Relaxed structures from a DFT study of Ru(EtCp)2 adsorbed on bare θ-TaN(0001), ending in Ta

They can include metastable forms and reference structures, such as a clean host or a free molecule. Learned potentials proposed many of the starting structures, and made any amorphous part.

A slab (C14H18N36RuTa48), relaxed in r2SCAN+rVV10 with the first 36 atoms held:
117
Lattice="10.1499 0 0 -5.0749 8.79 0 0 0 33" pbc="T T F"
Ta 0 0 5
Ta 5.075 0 5
Ta 2.537 1.465 5
Ta 7.612 1.465 5
Ta 0 2.93 5
Ta 5.075 2.93 5
Ta -2.537 4.395 5
Ta 2.537 4.395 5
Ta 0 5.86 5
Ta 5.075 5.86 5
Ta -2.537 7.325 5
Ta 2.537 7.325 5
N 3.383 0 6.44
N 8.458 0 6.44
N 0.846 1.465 6.44
N 5.921 1.465 6.44
N -1.692 2.93 6.44
N 3.383 2.93 6.44
N 0.846 4.395 6.44
N 5.921 4.395 6.44
N -1.692 5.86 6.44
N 3.383 5.86 6.44
N -4.229 7.325 6.44
N 0.846 7.325 6.44
Ta 0 0 7.88
Ta 5.075 0 7.88
Ta 2.537 1.465 7.88
Ta 7.612 1.465 7.88
Ta 0 2.93 7.88
Ta 5.075 2.93 7.88
Ta -2.537 4.395 7.88
Ta 2.537 4.395 7.88
Ta 0 5.86 7.88
Ta 5.075 5.86 7.88
Ta -2.537 7.325 7.88
Ta 2.537 7.325 7.88
N 8.456 0.001 9.322
N 0.844 1.466 9.322
N 5.921 1.463 9.323
N -1.693 2.931 9.329
N 3.385 2.929 9.319
N 0.845 4.396 9.324
N 5.921 4.397 9.325
N -1.693 5.859 9.327
N 3.385 5.86 9.323
N 0.844 7.319 9.323
N 5.92 7.325 9.323
N -1.693 8.785 9.32
Ta 10.146 0.002 10.763
Ta 2.539 1.46 10.757
Ta 7.608 1.469 10.774
Ta 0 2.935 10.769
Ta 5.077 2.929 10.765
Ta -2.539 4.396 10.777
Ta 2.545 4.394 10.763
Ta -0.004 5.858 10.775
Ta 5.075 5.861 10.768
Ta -2.54 7.322 10.771
Ta 2.54 7.325 10.765
Ta -0.002 8.784 10.761
N 3.389 0 12.177
N 8.449 0.004 12.172
N 0.85 1.461 12.157
N 5.909 1.458 12.178
N -1.687 2.93 12.22
N 3.395 2.922 12.18
N 0.866 4.404 12.178
N 5.918 4.386 12.191
N -1.697 5.855 12.207
N 3.376 5.861 12.181
N -4.24 7.349 12.2
N 0.844 7.308 12.183
Ta -0.023 0.078 13.619
Ta 2.579 1.472 13.616
Ta 5.076 2.899 13.644
Ta 2.526 4.389 13.639
Ta 2.483 7.318 13.638
Ta -0.001 8.767 13.626
Ta 7.607 1.429 13.692
Ta 0.072 2.914 13.675
Ta 7.6 4.356 13.695
Ta 0.029 5.839 13.672
Ta 5.047 5.887 13.682
Ta -2.556 7.333 13.652
C 5.892 4.436 15.303
C -2.413 5.982 15.501
C -3.773 6.751 15.522
Ru -1.499 2.801 15.67
H 5.372 3.537 15.732
C 5.271 5.737 15.787
C 7.353 4.531 15.864
H -1.6 6.33 16.144
H -3.854 7.635 16.156
H 4.211 8.688 16.275
H 2.642 5.086 16.478
H 6.092 0.791 16.631
H 1.107 1.747 16.624
C 9.188 0.869 16.744
H 2.176 7.429 16.83
H 7.276 4.473 16.946
C 0.085 1.827 16.961
H 3.661 3.764 17.063
C 4.604 5.732 17.134
C 3.395 4.81 17.229
C 8.004 1.313 17.429
H 4.31 6.755 17.383
C 6.687 0.607 17.537
C 1.739 7.89 17.721
C -0.454 2.866 17.765
H 5.343 5.441 17.9
H 0.755 7.435 17.857
C 8.346 2.535 18.051
H 0.077 3.749 18.088
H 2.927 4.884 18.214
H 6.13 1.047 18.369
H 7.66 3.134 18.635
H 2.362 7.637 18.582

The free adsorbate (C14H18Ru), relaxed in r2SCAN+rVV10:
33
C14H18Ru
Ru 0.896 0.66 -0.036
C 2.001 -1.079 0.667
C 0.703 -1.496 0.228
C -0.308 -2.236 1.043
C -0.104 -3.751 0.964
C 0.607 -1.179 -1.166
C 1.829 -0.564 -1.577
C 2.693 -0.503 -0.442
H 2.385 -1.185 1.67
H -0.242 -1.907 2.084
H -1.313 -1.98 0.698
H -0.189 -4.1 -0.067
H -0.846 -4.28 1.565
H 0.887 -4.028 1.327
H -0.246 -1.382 -1.797
H 2.061 -0.213 -2.571
H 3.692 -0.095 -0.426
C 0.458 2.677 -0.728
C -0.762 2.06 -0.301
C -1.985 1.875 -1.144
C -2.865 0.706 -0.721
C -0.613 1.752 1.09
C 0.685 2.174 1.512
C 1.348 2.749 0.386
H 0.661 3.031 -1.727
H -2.574 2.8 -1.111
H -1.674 1.75 -2.185
H -3.253 0.845 0.289
H -2.296 -0.225 -0.735
H -3.719 0.601 -1.391
H -1.355 1.28 1.716
H 1.091 2.078 2.508
H 2.344 3.164 0.38

A slab (C14H18N36RuTa48), relaxed in rev-vdW-DF2 with the first 36 atoms held:
117
Lattice="10.1844 0 0 -5.0922 8.8199 0 0 0 33.1122" pbc="T T F"
Ta 0 0 5.017
Ta 5.092 0 5.017
Ta 2.546 1.47 5.017
Ta 7.638 1.47 5.017
Ta 0 2.94 5.017
Ta 5.092 2.94 5.017
Ta -2.546 4.41 5.017
Ta 2.546 4.41 5.017
Ta 0 5.88 5.017
Ta 5.092 5.88 5.017
Ta -2.546 7.35 5.017
Ta 2.546 7.35 5.017
N 3.394 0 6.462
N 8.487 0 6.462
N 0.849 1.47 6.462
N 5.941 1.47 6.462
N -1.698 2.94 6.462
N 3.395 2.94 6.462
N 0.849 4.41 6.462
N 5.941 4.41 6.462
N -1.698 5.88 6.462
N 3.394 5.88 6.462
N -4.243 7.35 6.462
N 0.849 7.35 6.462
Ta 0 0 7.907
Ta 5.092 0 7.907
Ta 2.546 1.47 7.907
Ta 7.638 1.47 7.907
Ta 0 2.94 7.907
Ta 5.092 2.94 7.907
Ta -2.546 4.41 7.907
Ta 2.546 4.41 7.907
Ta 0 5.88 7.907
Ta 5.092 5.88 7.907
Ta -2.546 7.35 7.907
Ta 2.546 7.35 7.907
N 8.484 0.002 9.354
N 0.847 1.472 9.354
N 5.941 1.469 9.355
N -1.699 2.941 9.36
N 3.397 2.939 9.351
N 0.848 4.411 9.356
N 5.942 4.412 9.356
N -1.699 5.879 9.358
N 3.396 5.88 9.354
N 0.847 7.345 9.355
N -4.244 7.35 9.354
N -1.698 8.816 9.353
Ta 10.181 0.003 10.798
Ta 2.548 1.466 10.796
Ta 7.634 1.475 10.81
Ta 0 2.945 10.806
Ta 5.094 2.94 10.801
Ta -2.547 4.411 10.813
Ta 2.554 4.409 10.799
Ta -0.005 5.879 10.811
Ta 5.092 5.881 10.801
Ta -2.548 7.348 10.807
Ta 2.549 7.351 10.802
Ta -0.002 8.815 10.799
N 3.4 -0.001 12.22
N 8.479 0.005 12.213
N 0.853 1.467 12.199
N 5.929 1.466 12.22
N 3.408 2.935 12.221
N 0.871 4.421 12.216
N 5.937 4.405 12.23
N -1.703 5.874 12.247
N 3.39 5.881 12.22
N 0.847 7.335 12.222
N -4.256 7.375 12.238
N -1.693 2.942 12.262
Ta -0.019 0.072 13.659
Ta 7.633 1.439 13.735
Ta 2.586 1.478 13.661
Ta 0.066 2.93 13.719
Ta 5.092 2.912 13.686
Ta 2.534 4.411 13.684
Ta 7.627 4.38 13.741
Ta 0.03 5.856 13.711
Ta 5.065 5.907 13.72
Ta 2.494 7.344 13.681
Ta -2.566 7.355 13.695
Ta 0 8.798 13.673
C 5.903 4.449 15.353
C -2.442 6.007 15.562
C -3.801 6.771 15.576
Ru -1.51 2.812 15.724
H 5.378 3.541 15.78
C 5.274 5.753 15.834
C 7.366 4.547 15.919
H -1.623 6.361 16.207
H -3.89 7.664 16.21
H 4.121 8.709 16.326
H 2.628 5.086 16.5
H 6.066 0.855 16.696
H 1.082 1.668 16.663
C 9.155 0.868 16.802
C 0.059 1.79 17.008
H 7.285 4.486 17.009
H 2.046 7.483 17.012
H 3.659 3.767 17.115
C 4.587 5.755 17.175
C 3.382 4.821 17.267
H 4.277 6.785 17.411
C 7.992 1.356 17.502
C 6.648 0.695 17.624
C -0.434 2.854 17.818
C 1.628 8.01 17.885
H 5.323 5.478 17.962
H 0.619 7.599 18.047
C 8.388 2.571 18.119
H 0.136 3.722 18.141
H 2.897 4.902 18.253
H 6.088 1.197 18.432
H 7.728 3.2 18.717
H 2.247 7.775 18.765

A slab (C14H18N36RuTa48), relaxed in vdW-DF2 with the first 36 atoms held:
117
Lattice="10.427 0 0 -5.2135 9.03 0 0 0 33.9009" pbc="T T F"
Ta 0 0 5.136
Ta 5.214 0 5.136
Ta 2.606 1.505 5.136
Ta 7.82 1.505 5.136
Ta 0 3.01 5.136
Ta 5.214 3.01 5.136
Ta -2.606 4.515 5.136
Ta 2.606 4.515 5.136
Ta 0 6.02 5.136
Ta 5.213 6.02 5.136
Ta -2.606 7.525 5.136
Ta 2.606 7.525 5.136
N 3.475 0 6.616
N 8.689 0 6.616
N 0.869 1.505 6.616
N 6.083 1.505 6.616
N -1.738 3.01 6.616
N 3.475 3.01 6.616
N 0.869 4.515 6.616
N 6.083 4.515 6.616
N -1.738 6.02 6.616
N 3.475 6.02 6.616
N -4.345 7.525 6.616
N 0.869 7.525 6.616
Ta 0 0 8.095
Ta 5.214 0 8.095
Ta 2.606 1.505 8.095
Ta 7.82 1.505 8.095
Ta 0 3.01 8.095
Ta 5.214 3.01 8.095
Ta -2.606 4.515 8.095
Ta 2.606 4.515 8.095
Ta 0 6.02 8.095
Ta 5.213 6.02 8.095
Ta -2.606 7.525 8.095
Ta 2.606 7.525 8.095
N 8.686 0.001 9.575
N 0.867 1.507 9.575
N 6.082 1.503 9.577
N -1.739 3.01 9.583
N 3.478 3.008 9.572
N 0.868 4.516 9.578
N 6.083 4.517 9.579
N -1.74 6.019 9.58
N 3.478 6.02 9.576
N -4.345 7.524 9.577
N 0.867 7.52 9.576
N -1.74 9.025 9.576
Ta 10.423 0.003 11.055
Ta 2.607 1.499 11.053
Ta 7.814 1.51 11.069
Ta 0 3.016 11.064
Ta 5.216 3.01 11.061
Ta 2.617 4.513 11.056
Ta 7.818 4.517 11.072
Ta -0.005 6.018 11.066
Ta 5.215 6.02 11.065
Ta -2.611 7.521 11.071
Ta 2.612 7.526 11.058
Ta -0.004 9.024 11.056
N 8.68 0.007 12.49
N 0.87 1.503 12.479
N 6.064 1.501 12.503
N 3.491 2.997 12.504
N 0.895 4.525 12.496
N 6.082 4.509 12.522
N -1.748 6.013 12.535
N 3.48 6.021 12.508
N -4.357 7.544 12.532
N 0.87 7.507 12.502
N -1.737 9.026 12.506
N -1.738 3.017 12.553
Ta -0.026 0.078 13.977
Ta 2.65 1.508 13.991
Ta 5.207 2.974 14.016
Ta 2.591 4.511 14.004
Ta 0.059 6.006 14.028
Ta -2.626 7.521 14.046
Ta 2.552 7.517 14.006
Ta -0.007 9.009 14.001
Ta 7.812 1.466 14.076
Ta 0.065 2.994 14.07
Ta 7.817 4.476 14.069
Ta 5.181 6.046 14.087
C 6.079 4.547 15.776
C -2.495 6.115 15.969
C -3.838 6.879 16
Ru -1.529 2.817 16.084
H 5.564 3.658 16.201
C 5.456 5.871 16.233
C 7.564 4.635 16.286
H -1.675 6.463 16.597
H -3.917 7.768 16.622
H 4.194 8.929 16.913
H 2.781 5.183 17.011
H 6.306 0.739 17.246
H 1.025 1.65 17.254
C 9.341 0.868 17.38
H 7.56 4.51 17.365
C 0.009 1.786 17.584
H 3.844 3.909 17.629
C 4.761 5.907 17.592
C 3.557 4.957 17.75
H 4.439 6.934 17.79
H 2.171 7.634 17.906
C 8.187 1.36 18.091
C 6.83 0.699 18.209
C -0.478 2.854 18.389
H 5.501 5.67 18.376
C 8.583 2.579 18.699
H 0.092 3.712 18.709
H 3.116 5.068 18.745
C 1.676 8.251 18.66
H 0.666 7.854 18.793
H 6.224 1.276 18.916
H 7.933 3.212 19.288
H 2.219 8.142 19.602
